Al1 N2 Ti1 in R-3m; r²SCAN; magnetic moment 0.0 μB/atom
W2CoB2 in Immm; r²SCAN; magnetic moment 0.0 μB/atom
tetragonal SiS2; r²SCAN; magnetic moment 0.0 μB/atom
Ge3 Na1 Sb1 Te5 in R3m; r2SCAN+rVV10; magnetic moment 0.0 μB/atom
O4 Rh2 Sr1 in Pnma; r²SCAN; magnetic moment 0.0 μB/atom
Hf2 Pb1 Zr1 in Cmcm; r²SCAN; magnetic moment 0.0 μB/atom
Be1 Mg1 Se2 in I-42d; HSE; magnetic moment 0.0 μB/atom
Sr5MoN5 in C2/m; r2SCAN+rVV10; magnetic moment 0.0 μB/atom
rutile FeF2 in P42/mnm; HSE; magnetic moment 0.0 μB/atom [expt.: FeF2 (amorphous): saturation moment per atom = 1.3 μB (film, approximate; saturated at high field, below 21 K, magnetization)]
Ba1 In1 in Cmcm; rev-vdW-DF2; magnetic moment 0.0 μB/atom
Cd2 Ge1 S4 in I-4; r2SCAN+rVV10; magnetic moment 0.0 μB/atom
FeCo4 in I4/m; r²SCAN; magnetic moment 2.0 μB/atom [expt.: Fe0.2Co0.8 (alloy): saturation moment per atom = 1.95 μB]
alpha-ThSi2-type LaSi2 in I4_1/amd; r²SCAN; magnetic moment 0.0 μB/atom
LiMgH3 in R3c; r²SCAN; magnetic moment 0.0 μB/atom
Ir1 Pr1 Zr1 in P4/nmm; r²SCAN (remark: 4f moments left out); magnetic moment 0.0 μB/atom
Al1 Cu2 S3 in Cc; HSE; magnetic moment 0.2 μB/atom
Ga1 N1 O1 Zn1 in Pmc2_1; r²SCAN; magnetic moment 0.0 μB/atom
Al3 Ge3 Y1 in R-3; r²SCAN; magnetic moment 0.0 μB/atom
La1 Ni1 O6 Te1 in C2; r²SCAN (remark: the magnetic order is undecided); magnetic moment 0.1 μB/atom
C1 Hf2 N4 in P-3m1; r²SCAN; magnetic moment 0.0 μB/atom
As1 Ga1 In1 P1 in R3m; r2SCAN+rVV10; magnetic moment 0.0 μB/atom
Mo2Te3Se in P3m1; HSE06+D3; magnetic moment 0.0 μB/atom
Ga5 Ta6 in P6_3/mmc; r²SCAN; magnetic moment 0.0 μB/atom
Ba3 Pt2 Zn3 in Cmcm; r²SCAN; magnetic moment 0.0 μB/atom